First-principles data

cubic Cs2SeBr6 in Fm-3m, cubic by r2SCAN+rVV10 -> magnetic moment per atom 0.00 μB/atom
cubic MnCoRhAs in F-43m, cubic by r2SCAN meta-GGA -> magnetic moment per atom 1.49 μB/atom
rhombohedral Rb4Fe3Cl12 in R-3m, rhombohedral by r2SCAN+U+rVV10 -> magnetic moment per atom 0.00 μB/atom
tetragonal BaYFe2O5 in P4/mmm, tetragonal by DFT (PBE) -> magnetic moment per atom 0.00 μB/atom
La2GaGe2 in Amm2 by r2SCAN meta-GGA -> magnetic moment per atom 0.10 μB/atom
NpGeO4 in I41/amd by DFT (PBE) -> magnetic moment per atom 0.50 μB/atom
Sr4CrRuTc2O12 in P4/m by r2SCAN+U -> magnetic moment per atom 0.00 μB/atom
MgPdO2(OH)2 in Pm by HSE06+D3 -> magnetic moment per atom 0.00 μB/atom